Computed values

compound; case; theory; work function φ [eV]
ScNbGe; (001) film, about 7 Å thick (on the ordered crystal's own axes), with Sb for the outermost Sc; DFT-LDA; 4.02